Q: What does HSE06 give for TlHF₂ (space group C2/m) (remark: doubtful)?
A: The hole effective mass (harmonic mean over directions) is 2.814 m₀.

Q: What does PBEsol give for Sc2ZrAl5 (space group I4/mmm)?
A: The formation enthalpy is -0.5 eV per atom.

Q: What does r2SCAN+D3(BJ) give for Hf3NbAl2 (space group P-3m1)?
A: The formation enthalpy is -0.3 eV per atom.

Q: What does MACE-MPA-0 (machine-learned potential) give for tantalum on the vanadium site (next to 4 Co, 6 Ga and 4 V) in V₃Co₂Ga₂ (space group R-3m) (substituted fraction x = 1/12)?
A: The substitution energy E_sub is 0.6 eV.

Task: estimate the rVV10 result for vanadium on the antimony site in SnSb₂Te₄ (space group R-3m) (substituted fraction x = 1/8).
Answer: substitution energy E_sub 0.1 eV

Q: What does PBEsol give for LaLuO₂Te (space group I4mm)?
A: The K0 is 81 GPa.

Q: What does HSE06 give for Pd₁₀SeS (space group P-1)?
A: The computed energy band gap is 0.0 eV.

Q: What does PBEsol give for La2Rh2Pd (space group P4/mbm)?
A: The volume per atom is 21 Å3/atom.

Q: What does AM05+U give for Ce substituting for Sr in cubic SrTiO3 (space group Pm-3m) (12.5% Ce) (remark: doubtful: the moment doesn't fit the electron count, so bands are partly filled on this k-mesh)?
A: The net spin magnetic moment per cell is 0.799 μ_B and the largest single-site spin moment (m_max) is 0.984 μ_B.

Q: What does r2SCAN give for Sc₃ZnO (space group P6₃/m)?
A: The a is 6.134 Å and the unit-cell edge length c is 5.134 Å.

Q: What does optB88-vdW give for zinc on the cobalt site in LaRh₂CoB (space group P2/m) (substituted fraction x = 1/6) (remark: doubtful: it includes the strain energy of another functional's geometry)?
A: The substitution energy E_sub is -0.3 eV.

Q: What does PBEsol give for CoInAgCu₂ (space group Cmcm)?
A: The average bond length from In to its 12 closest atoms is 2.877 Å.

Task: estimate the HSE06 result for SrMoF₆ (space group C2).
Answer: magnetic moment 0.2 μB per atom

Q: What does r2SCAN give for a (11-20)-oriented Co₂NiAl₄ surface (space group R3m) (6.8 Å thin film)?
A: The electron work function is 4.3 eV.

Q: What does PBEsol give for a neutral germanium antisite on the tin site (site 2 of 3) in Sn₃Ge₂ (space group I-4m2) (simulation box of 30 atoms)?
A: The mean density of states in a window of roughly ±0.4 eV centred on EF is 0.102 states/eV per atom.

Q: What does PBEsol give for a (010)-oriented Ga₄AlAsSb₄ surface (space group Cm) (8.5 Å thin film)?
A: The VBM depth below vacuum is 4.7 eV.

Task: estimate the r2SCAN+SOC result for RhPtGe (space group F-43m).
Answer: mean density of states in a window of roughly ±0.2 eV centred on EF 0.353 states/eV per atom and Fermi velocity averaged over the Fermi surface 8.144 10⁵ m/s

Task: estimate the r2SCAN result for a two-dimensional crystal of AsSeCl (space group C2/m) (thickness of 3 layers).
Answer: conduction-band effective mass 0.56 m₀

Q: What does PBEsol give for La2Ti2O7 (space group C2/m) (remark: doubtful)?
A: The hole effective mass (harmonic mean over directions) is 1.553 m₀.

Task: estimate the HISS result for a (100)-oriented Hf₂Au₂In surface (space group P4₂/mnm) (11.2 Å thin film).
Answer: mean density of states in a window of roughly ±0.2 eV centred on EF 0.470 states/eV per atom

Task: estimate the SOGGA result for a neutral iron monovacancy in Sr₃Ag₂Fe₂O₅S₂ (space group I4/mmm) (simulation box of 28 atoms) (remark: not the ground state).
Answer: mean density of states in a window of roughly ±0.4 eV centred on EF 0.285 states/eV per atom, spin polarisation in the vicinity of the Fermi level -23.91 %, net spin magnetic moment per cell 11.37 μ_B and largest single-site spin moment (m_max) 3.308 μ_B

Task: estimate the HSE06 result for a (100)-oriented Pd₂PtGe₂ surface (space group Cmc2₁) (5.7 Å thin film) (remark: doubtful: it includes the strain energy of another functional's geometry).
Answer: specific surface energy 1.2 J m⁻²

Task: estimate the PBEsol result for a (001)-oriented Pd₇Cu₄In surface (space group P-1) (6.6 Å thin film).
Answer: specific surface energy 1.7 J m⁻²

Q: What does PET-OMat-S (machine-learned potential) give for MgCd3SeSTe2 (space group Cm)?
A: The vt (polycrystal) is 1.749 km/s and the ΘD (elastic) is 185.8 K.